{"formula": "ordered In0.5Ga0.5Se", "sg": "P63mc, #186", "xc": "PET-OMat-S+D3(BJ) (machine-learned potential)", "elastic modulus C44 [GPa]": 8.83, "Hill-averaged Poisson ratio": 0.276}
{"formula": "Cd2AsBr", "sg": "P3m1", "case": "neutral Br vacancy, 36-atom cell, from the pure elements", "xc": "GGA-PBEsol", "formation enthalpy [eV]": 2.46}
{"formula": "TiSSe", "sg": "P3m1, #156", "case": "two-dimensional crystal, 2 layers thick", "xc": "PBE+D3(BJ)", "average nearest-neighbor distance ⟨d_NN⟩ [Å]": 2.452, "geometric thickness (center to center of the outermost atoms) [Å]": 8.781, "mean spacing of neighbouring layers [Å]": 5.785}
{"formula": "Sn2SiGe3", "sg": "P3m1", "xc": "GGA-PBE", "D(E) averaged from about 0.4 eV below to about 0.4 eV above E_F [states/eV per atom]": 0.091}
{"formula": "AgInI4", "sg": "P2/m, #10", "xc": "HSE06@PBE", "theoretical E_g^dir [eV]": 1.704}
{"formula": "Fe4Co", "sg": "R-3m, #166", "case": "(10-11) surface, 8.3 Å thick film", "xc": "GGA-PBEsol", "remark": "doubtful", "work function φ [eV]": 4.70}
{"formula": "ordered W0.5Mo0.5N", "sg": "Cm, #8", "xc": "PET-OMat-S (machine-learned potential)", "atomic volume [Å³/atom]": 10.1}
{"formula": "lithium selenate", "sg": "P21/c, #14", "xc": "GGA-PBEsol", "theoretical E_g [eV]": 4.19}
{"formula": "ordered Ge0.75Si0.25", "sg": "P63mc, #186", "case": "(10-10) surface, H-terminated 10.2 Å slab", "xc": "DFT-LDA", "VBM depth below vacuum [eV]": 4.52}
{"formula": "TiPdSi2", "sg": "P21/m, #11", "case": "(010) surface, 5.3 Å thick film", "xc": "WC", "D(E) averaged from about 0.2 eV below to about 0.2 eV above E_F [states/eV per atom]": 0.673}
{"formula": "Ga4Al2PN5", "sg": "C2", "xc": "GGA-PBEsol", "remark": "doubtful", "mean high-frequency relative permittivity": 6.739, "static refractive index n(0) averaged over directions": 2.596}
{"formula": "PbBr2", "sg": "R-3m", "case": "sheet, 5 layers", "xc": "HSE", "theoretical E_g^dir [eV]": 3.415, "measured": "bulk PbBr2 (Pnma): band gap 4.23 eV (from exciton spectrum)"}
{"formula": "Nb4RuAlC2", "sg": "P-3m1, #164", "case": "boron dopant on a carbon site (B_C) (site 1 of 3), 8.33% B-doped", "xc": "DFT-LDA", "D(E) averaged from about 0.4 eV below to about 0.4 eV above E_F [states/eV per atom]": 0.487}
{"formula": "2H-tungsten telluride", "case": "two-dimensional crystal, 2 layers thick", "xc": "GGA-PBE", "VBM depth below vacuum [eV]": 4.62}
{"formula": "wurtzite CdO", "sg": "P63mc", "case": "(11-20) surface, 7.3 Å film", "xc": "GGA-PBEsol", "surface energy σ [J/m2]": 0.84, "measured": "CdO (Fm-3m): mean surface energy 0.5 J/m² (rough surface enthalpy from heat of dissolution of powder, heat of solution calorimetry)"}
{"formula": "Ga2AlPAs2", "sg": "P3m1, #156", "xc": "GGA-PBE", "enthalpy of formation [eV/atom]": -0.41}
{"formula": "MgCd4ZnS6", "sg": "Pm, #6", "xc": "DFT-LDA", "average distance from S to its 4 nearest neighbors [Å]": 2.455}
{"formula": "ordered In0.5Ga0.5Sb", "sg": "Cm, #8", "case": "(010) surface, 5.7 Å thick film", "xc": "PBE+D4", "remark": "doubtful", "D(E) averaged from about 0.2 eV below to about 0.2 eV above E_F [states/eV per atom]": 0.383}
{"formula": "ordered Al1.5In0.5S3", "sg": "R3, #146", "xc": "revPBE", "remark": "doubtful: it includes the strain energy of another functional's geometry", "formation energy referenced to the R-3c phases of Al2S3 and In2S3 [meV atom⁻¹]": 20.19}
{"formula": "europium(II) oxide", "case": "(110)-oriented film, thickness ≈ 9 Å, Y substituted for the outermost Eu", "xc": "GGA-PBEsol", "work function φ [eV]": 3.31}
{"formula": "Ba2ScTaS6", "sg": "R-3, #148", "case": "(11-20) surface, 10.6 Å thick film", "xc": "HSE", "theoretical E_g^dir [eV]": 1.660}
{"formula": "InGa3S4", "sg": "P3m1", "case": "Zn substituting for In, 1 in 4", "xc": "optB88-vdW", "remark": "doubtful: it includes the strain energy of another functional's geometry", "substitutional energy [eV]": 0.49}
{"formula": "CaZrCo4Si4", "sg": "C2/m, #12", "xc": "MACE-MPA-0 (machine-learned potential)", "remark": "without LO-TO splitting", "highest optical phonon frequency at Γ [cm⁻¹]": 396}
{"formula": "Ti3VO8", "sg": "Cm, #8", "xc": "HSE", "maximum local spin moment [μB]": 0.750}